{"compound": "Cr(HPO4)(H2O)5⁺ (aq)", "system": "octahedral, quartet, ligand bound by 1 phosphoryl O, protonated at phosphoryl O; ligand, in any protonation state: phosphate", "method": "B3LYP-D4/C-PCM with 12 explicit outer waters", "average Cr–O(phosphoryl) bond length [Å]": 1.947, "average Cr–O distance to the coordinated water molecules [Å]": 2.006, "number of hydrogen bonds donated to outer-sphere water molecules": 8, "number of H-bonds accepted from outer-shell waters": 4}